DFT results

According to optB88-vdW//r²SCAN+rVV10, tricarbonyl(cycloheptatriene)molybdenum adsorbed on a full inhibitor layer of butanal (bound by butanal → C4H7O* + ½ H2; 5.9 per nm²) on bare Mo(110) (1.54 nm² cell) (remark: not checked against measurements) has a molecular adsorption energy (negative if bound) of -0.71 eV.
According to HSE06 on r²SCAN geometries, an O atom (bonded to 1 Ga and 3 Zn; 2.74 Å from the defect) at an O vacancy (charge +2; the missing O was bonded to 1 In, 1 Ga and 1 Zn; nearest metals In at 2.1 Å, Zn at 2.2 Å, Ga at 2.4 Å, Zn at 2.9 Å and Zn at 3.0 Å) in a-InGaZnO4 (remark: such values missed their lab check; a learned potential made the glass) has a quadrupole coupling C_Q of ¹⁷O of -3.31 MHz.
At the r²SCAN level, interstitial O2 in an amorphous In–Ga–Zn oxide with atomic ratio In:Ga:Zn = 1:1:2 (charge -2, as a peroxide ion, with O bonded to Zn at 1.96 Å, In at 2.40 Å, and O bonded to Zn at 1.90 Å, Zn at 2.04 Å) (remark: a learned potential made the glass) shows a O-O bond length of 1.495 Å, a highest harmonic wavenumber of the defect's atoms, with the host held of 853 cm-1 and a mean Bader charge of that O of -0.70 e.
At the RPBE level, an Ir monomer on a pseudomorphic Ru monolayer supported on Ir(111) (remark: the same calculation in r2SCAN+rVV10 missed its lab check on metal adatoms; the added element's arrangement is assumed) shows an adsorption energy from the free atom (negative if bound) of -5.754 eV.
According to r²SCAN+rVV10, the reaction WF6 → WF5* + F* at a full inhibitor layer of bis(dimethylamino)dimethylsilane (bound by SiMe2(NMe2)2 + H* → SiC4H12N* + C2H7N; 2.1 per nm²), less one molecule per cell, on amorphous SiO2 with 4.1 OH/nm² (cell footprint 1.45 nm²) (remark: one patch of a glass that a learned potential made; the reference layer relaxed to a lower form; the slab has a lower form) has a reacting W-O distance at the transition state of 1.93 Å, a reacting F-Si distance at the transition state of 1.68 Å, a reacting W-F distance at the transition state of 2.26 Å and a reacting O-Si distance at the transition state of 2.35 Å.
According to transition-state theory on ωB97M-V//r²SCAN+rVV10, the reaction O-H* + Hf(MeCp)2Me(OMe) → O-Hf(MeCp)2(OMe)* + CH4 (Hf(MeCp)2Me(OMe) = methoxo(methyl)bis(methylcyclopentadienyl)hafnium) at a full inhibitor layer of acetylacetone (enol) (bound by Hacac + OH* → C5H7O2* + H2O; 3.3 per nm²), less one molecule per cell, on amorphous HfO2 with 6.7 OH/nm² (supercell area 1.19 nm², p_gas = 10 Pa) (remark: not checked against measurements; an unconfirmed saddle; one patch of a glass that a learned potential made; with estimated vibrations) has a Arrhenius activation energy of the reaction from the adsorbed state (250 °C) of 2.08 eV, a log10 of the rate constant of the reaction from the adsorbed state in s⁻¹ (250 °C) of -9.9, a log10 of the reverse rate constant in s⁻¹ (250 °C) of -8.4 and a log10 of the reaction probability per collision (250 °C) of -20.3.
According to transition-state theory on r²SCAN+rVV10, the reaction B-O + HF → B-F + H-O of one molecule with one B-O bond in borosilicate glass (BSG) with 4 B atoms per 15 Si atoms (Si30B8O72 cell) (attack on B in one BO3 unit, breaking a representative 1.36 Å bond to the O that bridges 1 B and 1 Si at 145°) (remark: not checked against measurements; the glass is a bond-switching model; may be several orders of magnitude too high; the attacked bond doesn't fully break; no tunnelling or back reaction) has a log10 of the rate constant in s⁻¹ (once the molecule is beside the bond, 25 °C) of -4.9 and a log10 of the rate per bond in s⁻¹ (in equilibrium with the gas at 1 bar, 25 °C) of -5.0.
At the r²SCAN molecular dynamics level, one impact of a neutral 14 eV Ar atom on (0001) graphite surface (incidence angle 60° from the surface normal, impact parameters 1.74 and 1.03 Å to two top-layer C atoms, slab at 0 K) (remark: not checked against measurements; one trajectory, not a mean) shows a kinetic energy of the reflected Ar of 9.43 eV, a share of its energy that the reflected Ar keeps of 67.3 %, an exit angle of the reflected Ar (from the normal) of 66 degrees and a scattering angle of the reflected Ar (from its incident direction) of 54 degrees.
At the optB88-vdW//r²SCAN+rVV10 level, the reaction [C5H7O2]* + HfI4 → I* + [C5H7O2]HfI3 at a full inhibitor layer of acetylacetone (enol) (bound by Hacac + NH2* → C5H7O2* + NH3; 3.4 per nm²) on amorphous Si3N4 with 4.3 NH2 and 4.3 NH per nm² (1.16 nm² cell) (remark: not checked against measurements; a higher saddle may lie on the way; its edge-sharing tetrahedra may be unusually reactive; one patch of a glass that a learned potential made; the slab has a lower form) shows a transition-state energy (relative to the separated reactants) of 2.22 eV and an activation barrier (from the adsorbed state) of 3.78 eV.
According to harmonic transition-state theory on rev-vdW-DF2, the reaction Sc(acac)2* + H* → Sc(acac)* + Hacac* on Sc/Si-terminated ScSi(010) (axes c < a < b) (Hacac: acetylacetone (enol), acac: acetylacetonate) (remark: this method missed its lab check on barriers; the program warned about an electronic state; the saddle is only one stage's, and another may be higher; DFT didn't follow the whole path) has a log10 of the forward rate constant in s⁻¹ (200 °C, per site at unit coverages) of -19.2, a log10 of the forward rate constant in s⁻¹ (300 °C, per site at unit coverages) of -13.5, a log10 of the forward rate constant in s⁻¹ (400 °C, per site at unit coverages) of -9.4 and a log10 of the backward rate constant in s⁻¹ (300 °C, per site at unit coverages) of 10.2.
At the RPBE//r²SCAN+rVV10 level, the etch step F2(g) → F (on a further Si and a further Si) + F (on a further Si), with the surface's Si-Si and Si-Si parted (the first reaction of F2 near the Si-O back bond of (*O)2(*SiH)SiH; O inserted in two of its back bonds) on Si(100)-(2×1), with one H on each dimer atom (1.18 nm² cell) (remark: not checked against measurements) shows a reaction energy (from the separated reactants to the product) of -4.59 eV.
According to B2GP-PLYP-D3(BJ)//ωB97X-D3(BJ), the gas-phase dissociative electron attachment e⁻ + Ge(OMe) → Ge + OCH3⁻ (remark: not checked against measurements; an atom's spin-orbit lowering may be too small) has a thermochemical threshold energy at 0 K of 2.24 eV.